Calculated properties

TiTaVNbO₈ (space group Pmm2) by r2SCAN (remark: doubtful: it includes the strain energy of another functional's geometry) -> formation energy -2.80 eV/atom
ordered CdS₀.₆Te₀.₄ (space group Imm2) by PBEsol -> lowest optical phonon at the zone centre (negative if imaginary) 29.49 cm⁻¹
ordered Rb₀.₅K₀.₅ClF₆ (space group R-3) by HSE06 -> formation energy -1.08 eV/atom
Ta2NbMo8 (space group C2/m), (001) surface, 20.5 Å film by HSE06 -> theoretical band gap 0.00 eV
CaMgAuAl (space group C2/m), (100) surface, 10.3 Å thick film by PBEsol -> surface energy 0.78 J/m2
Pd6Au5Ag (space group P2/m), (001) surface, 20.6 Å film by EAM (force field) -> surface energy 1.26 J/m2
BeAg₂GeS₄ (space group I-4), Se_S center, with 3.12% selenium by r2SCAN -> theoretical widest gap near the Fermi level 1.926 eV, theoretical gap between filled and empty levels 1.926 eV
MnCo₂Al₄ (space group R-3m), Fe_Mn center, site fraction 1/6 by r2SCAN -> density of states within about 0.4 eV of the Fermi level 0.412 states/eV per atom, spin polarisation near the Fermi level 5.02 %, net spin moment of the cell 0.131 μB, largest spin moment on one atom 3.250 μB
Co₅Si (space group P4/mmm), (101) surface, 7.4 Å thick film by PBEsol -> mean distance to the nearest neighbour 2.309 Å, distance between the film's outermost nuclei 6.475 Å, shortest distance between two atoms 2.261 Å
W2S5O (space group I4/mmm) by PET-OMAD-S (machine-learned potential) -> shear modulus (Hill average) 41.79 GPa, Young's modulus (Hill average) 112.0 GPa, highest zone-centre vibration of the computed cell 701.3 cm⁻¹, Poisson's ratio (Hill average) 0.340, longitudinal speed of sound in a polycrystal 5.878 km/s, transverse speed of sound in a polycrystal 2.895 km/s
ordered Mg₀.₅Zn₀.₅O (space group I-42d), Li_Zn center, 25% Li-doped, under +0.75% (001) epitaxial strain by LDA (remark: doubtful: the moment doesn't fit the electron count, so bands are partly filled on this k-mesh) -> net spin moment of the cell 0.729 μB, largest spin moment on one atom 0.101 μB
barium iridate (space group C2/c), Bi_Ba center (10-fold site), site fraction 1/6 by r2SCAN -> substitution energy 4.67 eV
hafnium diselenide (space group Pca2₁) by LAK -> electron effective mass 0.97 m_e
VB3 (space group C2/m), neutral B vacancy (7-fold site), 24-atom cell, V-rich by rMS-RPBEl (remark: doubtful: it includes the strain energy of another functional's geometry) -> formation energy 2.01 eV
Ti2PtAl3 (space group P63/mmc), neutral Al-on-Pt antisite, 36-atom cell by HSE06 (remark: doubtful) -> net spin moment of the cell 14.11 μB
Ti₅TaAl₂C₄ (space group P-3m1), neutral V_Ti center (site 1 of 3), 48-atom supercell by r2SCAN -> density of states within about 0.4 eV of the Fermi level 0.358 states/eV per atom
ScCuGe (space group P-62m), In_Ge center (next to 6 Cu and 3 Sc), with 16.7% indium by LAK -> density of states within about 0.4 eV of the Fermi level 0.296 states/eV per atom
YAg6Al4 (space group P-6m2), neutral Ag interstitial, 33-atom cell by LDA -> density of states within about 0.4 eV of the Fermi level 0.292 states/eV per atom
VCu₂ (space group I4/mmm) by HSE06 -> theoretical band gap 0.00 eV
ordered In₀.₂Ga₀.₈P₀.₄Sb₀.₆ (space group R3m), (11-20) surface, 4.2 Å thick film by HSE06 -> theoretical smallest direct gap 2.137 eV
Ba₄Au₅Ge₃ (space group Cm) by PBEsol -> density of states within about 0.4 eV of the Fermi level 0.392 states/eV per atom
BeHg3Te4 (space group I-42m) by PBEsol -> formation energy -0.18 eV/atom
IrRhIn₂ (space group Fm-3m) by r2SCAN -> density of states within about 0.2 eV of the Fermi level 0.543 states/eV per atom, mean Fermi velocity 4.103 10⁵ m/s
PbGe₃Si₁₄C₂ (space group Pm) by r2SCAN -> density 3.600 g/cm³, mean distance to the nearest neighbour 2.245 Å, lattice constant a 6.593 Å, lattice constant b 3.787 Å, lattice constant c 15.72 Å, β of the conventional cell 98.11 °
zinc blende boron nitride, Mn_B center, site fraction 1/27 by HSE06 (remark: doubtful: differences from other cells or methods may come from unequal k-meshes, smearings or other settings) -> largest spin moment on one atom 3.522 μB
CoAu₂Zn₅, slab model of the (100) surface, ≈8-Å-thick layer with the outermost Au substituted by Pt, indices in the ordered crystal's lattice basis by PBEsol -> mean distance to the nearest neighbour 2.504 Å, height between the outermost atoms 6.133 Å, distance from a replaced site to the nearest atom of the rest of the film 2.557 Å
BaSrTiSnO6 (space group F-43m) by PBEsol0 (remark: doubtful: it includes the strain energy of another functional's geometry) -> energy of mixing from Ba2TiSnO6 and Sr2TiSnO6 in the Fm-3m structure 4.673 meV/atom
Ta₄Mo₅ (space group I4/mmm) by HSE06 -> density of states within about 0.2 eV of the Fermi level 0.510 states/eV per atom
O3-type sodium titanium disulfide, neutral Hᵢ center, 28-atom supercell, referenced to the pure elements by HSE06 (remark: doubtful: it includes the strain energy of another functional's geometry) -> formation energy 0.70 eV
MgCd₃Zn₂S₆ (space group P31m), (10-10) surface, 17.9 Å thick film by HSE06 -> surface energy 0.34 J/m2
Co3Al4 (space group R3m), (11-20) surface, 4.1 Å film by PBEsol -> work function 4.20 eV
BiSbSeTe₂, Br_Te center (next to 3 Bi) in a sheet, with 12.5% bromine by r2SCAN (remark: doubtful) -> work function 4.03 eV